Simulation summary

monoclinic Hf0.5Zr0.5O2 (P21/c) alloyed with Y and Ta at 6.25% and 6.25% of the metal sites, respectively (fully relaxed, single Hf14Zr14Y2Ta2O64 SQS) was studied in DFT (LDA) (remark: not checked against measurements), where its relative energy with respect to the ferroelectric Pca2_1 phase equals -37.9 meV per formula unit.

CH3C(CH3)N adsorbed on the Si-terminated Mo3Si(110) surface was studied in rev-vdW-DF2, where its shortest N-Si distance (adsorbate N, surface Si) equals 1.79 angstrom, its shortest N-Mo distance (adsorbate N, surface Mo) equals 2.19 angstrom, its C–C bond length in the adsorbate equals 1.50 angstrom and its intramolecular C–N bond length of the adsorbed species equals 1.29 angstrom.

Within PBEsol ΔSCF on r2SCAN+rVV10 geometries, a Hf atom (in Cl3HHfLaO2; bonded to O and 3 Cl, and to O of the surface) of the adsorbed product of the step La-O-H* + HfCl4 → La-O-HfCl3* + HCl (earlier: LaCp3 binds at O-H and loses Cp as CpH, then H2O replaces the grafted group's Cp with OH, releasing CpH (twice)) on (101)-oriented α-cristobalite SiO2 with a single-silanol surface concentration of 4.9 × 10¹⁴ cm⁻² (adsorbed at an areal density of 0.61/nm²) (remark: not checked against measurements; the product may have lower forms; less sure, as electrons probably drifted into a level that the hole pulls down; less sure for a transition metal in a compound) is found to have a Hf 4f7/2 CLS relative to Hf coordinated to 4 Cl in an isolated HfCl4 molecule of -1.81 eV.

Pbca-phase HfO2:Ta (Ta on 12.5% of cation sites) with compensating cation vacancies on 3.12% of cation sites (fully relaxed, single Hf27Ta4O64 SQS) was studied in r2SCAN+rVV10, where its mean Bader charge on Ta atoms equals 3.02 e, its mean Bader charge on Hf atoms equals 2.73 e and its mean Bader charge on O atoms equals -1.34 e.

Within DFT-HSE06, a Fe_i center in monoclinic HfO2 [P2_1/c, No. 14] (charge -1, spin 1/2, about C1 symmetry, nucleus: Fe with 4 O at 1.95 to 2.20 Å and 5 Hf at 2.55 to 2.74 Å, part of the defect and with the most spin) (remark: transition-metal guests' couplings missed their lab check; the orbital term is left out, and may be large) is found to have a ⁵⁷Fe hyperfine coupling constant A_1 (principal values A_1, A_2, A_3 in order of increasing magnitude) of -21.6 MHz, a principal component of the ⁵⁷Fe hyperfine tensor (second largest in magnitude) of -28.1 MHz, a ⁵⁷Fe hyperfine A-tensor principal value (largest in magnitude) of -53.3 MHz and a core contribution to A_iso(⁵⁷Fe) of -53.0 MHz.

Within harmonic transition-state theory on r2SCAN+rVV10//rev-vdW-DF2, the reaction C2H4* → CH2CH* + H* on Mo(110) precovered with 8.0 O per nm² (1.12 nm² cell) (remark: the same calculation in rev-vdW-DF2 missed its lab check on clean surfaces' barriers; the layer rearranges into a higher form than its reference, and a lower one may exist; any barrier to entering the layer is left out) is found to have a log10 of the reactive sticking probability at 300 °C, assuming no blocking by the layer of 0.0.

A freestanding (100) thin film (t = 0.77 nm) of NiSi [Pnma, No. 62] (atomic layers: 12, termination: Si on Ni (both surfaces), as-cut outer layer spacing: 0.87 Å, adsorbate: Cl (ordered, top surface), coverage: 5.4 atoms/nm², temperature: 300 K, current direction: [001]) was studied in DFT-r2SCAN (remark: not checked against measurements), where its G_ball/W equals 3.25 G₀/nm, its area-normalized ballistic conductance equals 0.328 ×10¹⁵ S/m², its (G_bal/A)/(G_bal/A)_bulk equals 0.653, its conductivity ratio σ/σ_bulk assuming equal, constant relaxation times equals 0.358 and its fraction of the adsorbate-free film's ballistic conductance along the same lattice direction equals 0.821.

Within DFT-r2SCAN, amorphous indium zinc oxide (1:5 In:Zn) with one O replaced by N (O site with original O–Zn bond lengths of 1.96, 1.99, 2.01 and 2.09 Å, E_F at the CBM, referenced to ½N2 and ½O2) (remark: a learned potential made the glass; not checked against measurements, and a related check on crystals missed; one site in one model) is found to have an E_form, charge state +1 of 4.77 eV and an E_form, charge state -1 of 4.12 eV.

the acid dissociation equilibrium C7H6O3 ⇌ H⁺ + C7H5O3⁻ in aqueous solution (ligand, in any protonation state: salicylate) was studied in ωB97M-V/SMD//B3LYP-D4 with no outer waters and a literature proton hydration energy (remark: this method missed its lab check; the method's mean absolute error on like measurements is 3.0 log units), where its pKa value at 25 °C equals 3.0 and its standard Gibbs free energy of reaction at 25 °C equals 17.4 kJ mol⁻¹.

the gas-phase reaction CrCp2 + H2O → CrCp(OH) + CpH was studied in PBE0-D3(BJ) (remark: a ground state's spin is unsure), where its modulus of the imaginary harmonic frequency of the transition structure equals 1268 cm⁻¹, its internuclear distance of the partially broken O-H bond in the activated complex equals 1.294 angstrom, its internuclear distance of the partially broken Cr-C bond in the activated complex equals 2.892 angstrom, its r‡(C···H), forming equals 1.320 angstrom and its r‡(Cr···O), forming equals 1.954 angstrom.

Within DFT-PBEsol, the 4-formula-unit SrTiO3 perovskite supercell with 1 La substituted for Sr and 1 Al for Ti (lowest arrangement found, (110) film at -2% biaxial strain, space group Pm) (remark: not checked against measurements; for one orientation of the dopants; its symmetry isn't settled) is found to have a frequency of the lowest optical mode at Γ in the 20-atom cell without LO-TO splitting of 21 cm⁻¹ and an ω_max(Γ) (optical modes, 20-atom cell, no LO-TO splitting) of 850 cm⁻¹.

yttrium- and silicon-doped Pca2_1 HfO2 with the two dopants on 12.5% and 6.25% of the cation sites respectively and 3.12% of the O sites vacant for charge compensation (fully relaxed, one Hf26Y4Si2O62 SQS, lowest unconstrained polarization switching pathway found for 32 f.u.) was studied in DFT-r2SCAN (remark: not checked against measurements; the polar phase is strongly distorted), where its polarisation switching barrier equals 114.0 meV per formula unit.